* ZrPd3 (Pm-3m, cubic): EAM (force field) (remark: without LO-TO splitting) ω_max(Γ) 211 cm^-1
* OsGa3 (P4_2/mnm, tetragonal), +1.2% biaxial strain parallel to (001): DFT-PBEsol calculated direct gap E_g,dir 0.860 eV